First-principles data

Calculations on the point defect Cl_Te (site 2 of 2) in La4AsTe3 (Cmmm, #65) (sublattice concentration 1/12) with r²SCAN yield a lattice constant a of 9.114 Å, a lattice constant b of 12.79 Å, a lattice constant c of 4.485 Å, a mean distance from the doped site to its 6 nearest neighbours of 3.129 Å and a change in volume per atom of -1.528 %. Calculations on Mg2ZnO3 (Ama2, #40) with rigid-ion Morse (force field) yield a volume of 14.8 Å³ per atom. With PBEsol, we obtain for the point defect Ru_Mo in MoB (C2/c, #15) (sublattice concentration 1/14) a substitution energy of 0.93 eV. Calculations on the point defect Cu_Au in NbAu2 (Cmcm, #63) (sublattice concentration 1/24) with PBEsol yield a density of states within about 0.4 eV of the Fermi level of 0.641 states/eV per atom. With PBEsol, we obtain for Pt2Cu3 (001) (P4_2/m, #84) (t_film = 7.6 Å) a surface energy of 2.06 J/m². Calculations on the point defect V_Ba^{×} in NaBaBO3 (C2/m, #12) (48-atom host supercell) with r²SCAN+D3(BJ)-ATM yield a net spin moment of the cell of 2 μB and a largest spin moment on one atom of 0.153 μB. With PBEsol+SOC, we obtain for SrIr2O6 (P-31m, #162) a net magnetic moment of 0.00 μB per atom. With SevenNet-l3i5 (machine-learned potential), we obtain for the point defect In_Hg in HgZn3S4 (P-43m, #215) (sublattice concentration 1/4) a substitution energy of -0.81 eV. With HSE06, we obtain for the (010) surface of Ag2AlTe3 (Cc) (19.9 Å film) a calculated band gap of 0.00 eV. With SCAN+rVV10, we obtain for Ra2Sn (Fm-3m) a volume of 51.8 Å³ per atom. With optB86b-vdW, we obtain for the point defect Sn_Sb (site 5 of 5) in Ga5AlPSb5 (P1, #1) (sublattice concentration 1/10) (remark: doubtful: it includes the strain energy of another functional's geometry) a substitution energy of 0.74 eV. With MACE-MPA-0 (machine-learned potential), we obtain for a neutral Al-on-Ga antisite (site 3 of 3) in In2Ga3AlSb6 (Pm) (24-atom cell, from the pure elements) a formation energy of -0.03 eV. Calculations on a neutral In vacancy in Sc3In3Al2N8 (P3m1) (32-atom cell, from the pure elements) with r²SCAN+rVV10 yield a formation energy of 6.24 eV. Calculations on a freestanding sheet of NbTe2 (P6_3/mmc, #194) (2L) with r²SCAN+D3(BJ) (remark: doubtful) yield a work function of 5.26 eV. With r²SCAN, we obtain for a (111) film of Mn3Sb (about 9 Å thick, with Fe for the outermost Mn) a net magnetic moment of 1.86 μB per atom. With HISS, we obtain for Cu5SbAs2Se8 (P1) (close pair) (remark: doubtful: it includes the strain energy of another functional's geometry) an interaction energy of the pair (negative for attraction) of -2.084 eV. Calculations on a neutral Ga-on-Sb antisite (site 2 of 2) in Ga3Al3As4Sb2 (Pmm2) (24-atom cell) with r²SCAN (remark: doubtful) yield a net spin moment of the cell of 0.469 μB and a largest spin moment on one atom of 0.077 μB. With HSE06, we obtain for Chevrel-phase Mo3Se4 a calculated widest gap near the Fermi level of 1.458 eV and a calculated gap between filled and empty levels of 0.156 eV. Experiment gives it a band gap of 0 eV (Chevrel phase, a metal, no gap). Calculations on BaPdAlSi2 (100) (I-4m2, #119) (t_film = 8.6 Å) with PBEsol+SOC yield a density of states within about 0.2 eV of the Fermi level of 0.421 states/eV per atom. With HSE06, we obtain for a neutral Sb-on-Ga antisite in GaGe2Sb (I-42d) (32-atom cell, from the pure elements) (remark: doubtful: it includes the strain energy of another functional's geometry) a formation energy of 1.88 eV. With MS-B86bl, we obtain for a film, in (100) orientation, of HfPt2Cu (~8 Å slab cut parallel to {110} of the tetragonal parent structure, with Li occupying the outermost Cu sites) a calculated band gap of 0.00 eV. Calculations on Hf2CSe (P63/mmc) with PET-MAD-S 1.6 (machine-learned potential) yield a bulk modulus of 154 GPa. Calculations on As substituting for Se (next to 3 Hf) in Hf2PtS4Se2 (P3m1) (25% As) with r²SCAN+D3(BJ) yield a lattice constant a of 3.618 Å, a lattice constant c of 17.44 Å, a mean distance from the doped site to its 3 nearest neighbours of 2.775 Å and a change in volume per atom of -0.793 %. Calculations on La substituting for Ti in L12 TiIr3 (Pm-3m) (1 in 8) with OFR2 yield a density of states within about 0.4 eV of the Fermi level of 0.767 states/eV per atom.